Computed values

MoWS3Se (C2/m), 2D sheet, N = 3 layers
functional: r2SCAN+D3(BJ)
cleaving energy: 0.48 J/m²

PtSnMoS6 (P312), sheet, 3 layers
functional: rVV10
cleaving energy: 0.36 J/m²

Ca2In2S5 (P-3m1), sheet, 1 layer
functional: HSE06+D3
cleaving energy: 0.21 J/m²

VZr2Se6 (R-3), 2D sheet, 1L
functional: r2SCAN+D3(BJ)
cleaving energy: 0.39 J/m²